DFT results

solid Sn2(NEt2)2(Me)4Cl2, molecular crystal, space group C2/c, Z = 4 in the primitive cell by rev-vdW-DF2 → closest approach of tin and carbon atoms in different molecules 4.13 angstrom